First-principles data

4H-SiC (P6_3mc), B–S complex (BC–SC), 4H polytype, charge 0, spin 1/2, on the hexagonal site of C and the quasi-cubic site of C, about C1 symmetry, nucleus: C with 4 Si at 1.84 to 1.90 Å, 1.84 Å from the atom with the most spin | hybrid DFT (HSE06) (remark: probably depends on the cell's size) | ∫(ρ↑ − ρ↓) dV over the atom's Voronoi cell 0.025 electrons | l = 0 projected spin population in the atom's PAW sphere 0.004 electrons | atomic p spin population ρp (PAW sphere) 0.004 electrons
HfZrO4 (Pc), Ga on Hf's site next to Sc on Hf's site, polar orthorhombic phase, Hf and Zr in alternate (001) planes, charge -1, spin 1/2, about C1 symmetry, nucleus: Hf with 7 O at 2.03 to 2.31 Å, 4.7 Å from the atom with the most spin | r²SCAN on HSE06 geometries (remark: this charge is never the stable one) | ∫(ρ↑ − ρ↓) dV over the atom's Voronoi cell 0.001 electrons